{"compound": "Br-adsorbed NiSi(010) (7.1 atoms/nm² on the bare surface, Pnma setting with b shortest)", "system": "removal of one surface atom as NiBr2(g), surface unit cell of 1.13 nm²", "method": "r²SCAN+rVV10", "remark": "not checked against measurements; a rebuilt layer, which a real surface needn't reach; an upper bound; the starting surface has a lower form", "removal energy at the easiest site found, with any ligands taken from the surface [eV]": 4.19}
{"compound": "initially unpassivated InP(110) with chlorine adsorbed to an areal density of 12.2 atoms/nm²", "system": "removal of one surface atom as PCl3(g), surface unit cell of 1.47 nm²", "method": "r²SCAN+rVV10", "remark": "not checked against measurements; a rebuilt layer, which a real surface needn't reach; an upper bound", "removal energy at the easiest site found, with any ligands taken from the surface [eV]": 2.18}
{"compound": "initially clean amorphous InGaZnO4 with 6.0 O atoms per nm² each replaced by 2 F", "system": "removal of one surface atom as ZnF2(g), surface unit cell of 1.16 nm²", "method": "HSE06//r²SCAN+rVV10", "remark": "not checked against measurements; an upper bound; one patch of a glass that a learned potential made", "removal energy at the easiest site found, with any ligands taken from the surface [eV]": 2.82}
{"compound": "HCl-modified GaN(0001) (7.6 HCl adsorbed per nm², top Ga initially 75% OH-capped and 25% H2O-capped)", "system": "removal of one surface atom as NH3(g), surface unit cell of 1.05 nm²", "method": "RPBE//r²SCAN+rVV10", "remark": "not checked against measurements; a rebuilt layer, which a real surface needn't reach; an upper bound; the polar slab has an unscreened field; the starting surface has a lower form", "removal energy at the easiest site found, with any ligands taken from the surface [eV]": 1.52}
{"compound": "rearranged form of bare β-Ga2O3(010), after adsorbing 10.2 HCl per nm²", "system": "removal of one surface atom as GaCl3(g), 1.37 nm² cell", "method": "HSE06//r²SCAN+rVV10", "remark": "not checked against measurements; a rebuilt layer, which a real surface needn't reach; an upper bound", "removal energy at the easiest site found, with any ligands taken from the surface [eV]": 0.88}
{"compound": "single layer of MoS2 in which 8.6 S per nm² have been exchanged for O", "system": "removal of one surface atom as MoO3(g), surface unit cell of 1.40 nm²", "method": "RPBE//r²SCAN+rVV10", "remark": "not checked against measurements; an upper bound; its electronic state is in doubt", "removal energy at the easiest site found, with any ligands taken from the surface [eV]": 8.53}
{"compound": "hydroxylated α-Al2O3(0001) with 15.3 bridge-bonded OH per nm², after HF adsorption of 4.4 per nm²", "system": "removal of one surface atom as H2O(g), surface unit cell of 1.37 nm²", "method": "RPBE//r²SCAN+rVV10", "remark": "not checked against measurements; a rebuilt layer, which a real surface needn't reach; an upper bound", "removal energy at the easiest site found, with any ligands taken from the surface [eV]": 0.36}
{"compound": "initially bare Si(111), with adatoms and rest atoms (2×2), after adsorbing 3.9 H per nm²", "system": "removal of one surface atom as SiH2(g), 1.53 nm² cell", "method": "HSE06//r²SCAN+rVV10", "remark": "not checked against measurements; an upper bound", "removal energy at the easiest site found, with any ligands taken from the surface [eV]": 4.90}
{"compound": "N-covered Al(110) at a coverage of 1.1 N atoms/nm², starting from the clean surface", "system": "removal of one surface atom as Al(g), surface unit cell of 0.90 nm²", "method": "r²SCAN+rVV10", "remark": "not checked against measurements; an upper bound", "removal energy at the easiest site found, with any ligands taken from the surface [eV]": 3.74}
{"compound": "N-covered Ru(0001) at a coverage of 11.9 N atoms/nm², starting from the clean surface", "system": "removal of one surface atom as Ru(g), surface unit cell of 0.76 nm²", "method": "r²SCAN+rVV10", "remark": "not checked against measurements; a rebuilt layer, which a real surface needn't reach; an upper bound", "removal energy at the easiest site found, with any ligands taken from the surface [eV]": 8.11}
{"compound": "H-terminated Si0.5Ge0.5(100)-(2×1) (one H per dimer atom) after adsorption of 3.3 O atoms/nm²", "system": "removal of one surface atom as SiO(g), surface unit cell of 1.23 nm²", "method": "r²SCAN+rVV10", "remark": "not checked against measurements; a rebuilt layer, which a real surface needn't reach; an upper bound; one random arrangement of the alloy", "removal energy at the easiest site found, with any ligands taken from the surface [eV]": 4.31}
{"compound": "initially bare CoSi2(111), ending in a Si-Co-Si trilayer, after adsorbing 8.2 H per nm²", "system": "removal of one surface atom as SiH4(g), surface unit cell of 1.10 nm²", "method": "rev-vdW-DF2//r²SCAN+rVV10", "remark": "not checked against measurements; an upper bound", "removal energy at the easiest site found, with any ligands taken from the surface [eV]": 3.02}
{"compound": "hydroxylated anatase TiO2(001), with 4.7 terminal OH per nm², after adsorbing 4.7 HCl per nm²", "system": "removal of one surface atom as H2O(g), 1.28 nm² cell", "method": "HSE06//r²SCAN+rVV10", "remark": "not checked against measurements; an upper bound", "removal energy at the easiest site found, with any ligands taken from the surface [eV]": 1.09}
{"compound": "AlN(10-10), with one NH2 on each top Al and one H on each top N, after replacing 4.3 NH2 per nm² by F", "system": "removal of one surface atom as AlF3(g), surface unit cell of 0.93 nm²", "method": "r²SCAN+rVV10", "remark": "not checked against measurements; an upper bound", "removal energy at the easiest site found, with any ligands taken from the surface [eV]": 7.81}
{"compound": "O-covered Cu(111) at a coverage of 13.7 O atoms/nm², starting from the clean surface", "system": "removal of one surface atom as CuO(g), surface unit cell of 0.66 nm²", "method": "rev-vdW-DF2//r²SCAN+rVV10", "remark": "not checked against measurements; a rebuilt layer, which a real surface needn't reach; an upper bound; r2SCAN+rVV10's magnetism here may be an artefact", "removal energy at the easiest site found, with any ligands taken from the surface [eV]": 4.94}
{"compound": "TiN(111), with a full layer of O in the places of the next N, after adsorbing 19.4 Cl per nm²", "system": "removal of one surface atom as TiCl4(g), surface unit cell of 0.93 nm²", "method": "RPBE//r²SCAN+rVV10", "remark": "not checked against measurements; a rebuilt layer, which a real surface needn't reach; an upper bound", "removal energy at the easiest site found, with any ligands taken from the surface [eV]": -0.06}